Calculated properties

* magnesium oxide (MgO), V$_\text{Mg}$–Li$_\text{Mg}$ complex, charge -1, spin 1, about C2v symmetry, nucleus: Mg with 6 O at 2.03 to 2.15 Å, 2.1 Å from the atom with the most spin, mean of 2 alike: r²SCAN on HSE06 geometries ²⁵Mg quadrupolar coupling constant C$_Q$ -1.91 MHz, ∫(ρ↑ − ρ↓) dV over the atom's Voronoi cell -0.005 electrons